Simulation summary

| formula | space group | theory | remark | ΔE_f [eV per atom] | observed |
|---|---|---|---|---|---|
| VNb2C2 | Immm | MACE-MPA-0 (machine-learned potential) | - | -0.55 | - |
| BaMgAsF | P4/nmm | rev-vdW-DF2 | - | -2.11 | - |
| BSeF | R3m | rev-vdW-DF2 | - | -1.29 | - |
| CuTi2Sb2P | Cm | hybrid DFT (HSE06) | - | -0.39 | - |
| NaSrLaBr6 | P3 | hybrid DFT (HSE06) | - | -2.19 | - |
| SrPbHgO2ICl | Cm | DFT (r2SCAN) | - | -1.63 | - |
| ZrRh2Cu | P4/mmm | RPA@r2SCAN | - | -0.62 | - |
| Li3As | Fm-3m | WC | - | -0.70 | Li3As (P63/mmc): formation enthalpy -340 kJ/mol |
| Ba4Te3S | Pm-3m | DFT-PBEsol | - | -1.82 | - |
| LiSnSb | P3m1 | hybrid DFT (HSE06) | doubtful: it includes the strain energy of another functional's geometry | -0.21 | - |
| InSbSSe2 | P3m1 | DFT (LDA) | - | -0.42 | - |
| InGaAt6 | C2 | r2SCAN+D3(BJ) | - | -0.64 | - |
| Ag2CdGeTe2Se2 | C2 | DFT (LDA) | - | -0.16 | - |
| Sr2SbAs5 | Cm | rev-vdW-DF2 | doubtful: it includes the strain energy of another functional's geometry | -0.54 | - |
| Sc2GaAl3P6 | P31m | hybrid DFT (HSE06) | - | -0.78 | - |
| GeSn3O4 | Amm2 | rVV10 | - | -1.38 | - |